{"compound": "La4RuCu", "space_group": "C2/c, monoclinic", "method": "r²SCAN", "mean Bader atomic volume of lanthanum [Å³]": 28.9, "mean Bader atomic volume of ruthenium [Å³]": 25.5, "mean Bader atomic volume of copper [Å³]": 28.9}
{"compound": "CaPd4CuGa2", "space_group": "R-3m, rhombohedral", "method": "r²SCAN", "mean Bader atomic volume of calcium [Å³]": 13.8, "mean Bader atomic volume of palladium [Å³]": 19.9, "mean Bader atomic volume of copper [Å³]": 10.9, "mean Bader atomic volume of gallium [Å³]": 14.2}
{"compound": "NbPd4Pt4", "space_group": "I4/mmm, tetragonal", "method": "r²SCAN", "mean Bader atomic volume of niobium [Å³]": 11.5, "mean Bader atomic volume of palladium [Å³]": 14.7, "mean Bader atomic volume of platinum [Å³]": 16.7}
{"compound": "Sr2CrTaO6", "space_group": "I4/m", "method": "r2SCAN+U", "mean Bader atomic volume of strontium [Å³]": 15.6, "mean Bader atomic volume of chromium [Å³]": 7.4, "mean Bader atomic volume of tantalum [Å³]": 8.7, "mean Bader atomic volume of oxygen [Å³]": 12.5}
{"compound": "MgIrTlH6", "space_group": "P312", "method": "r²SCAN", "mean Bader atomic volume of magnesium [Å³]": 6.1, "mean Bader atomic volume of iridium [Å³]": 21.6, "mean Bader atomic volume of thallium [Å³]": 33.4, "mean Bader atomic volume of hydrogen [Å³]": 8.6}
{"compound": "Bi3AmS6", "space_group": "P2_1/m, monoclinic", "method": "r2SCAN+rVV10", "mean Bader atomic volume of bismuth [Å³]": 22.5, "mean Bader atomic volume of americium [Å³]": 19.9, "mean Bader atomic volume of sulfur [Å³]": 27.6}
{"compound": "TaCo4Au", "space_group": "F-43m, cubic", "method": "r²SCAN", "mean Bader atomic volume of tantalum [Å³]": 13.6, "mean Bader atomic volume of cobalt [Å³]": 11.2, "mean Bader atomic volume of gold [Å³]": 18.3}
{"compound": "C16H17N", "space_group": "P2_1, monoclinic", "method": "r2SCAN+rVV10", "mean Bader atomic volume of carbon [Å³]": 10.8, "mean Bader atomic volume of hydrogen [Å³]": 6.7, "mean Bader atomic volume of nitrogen [Å³]": 11.9}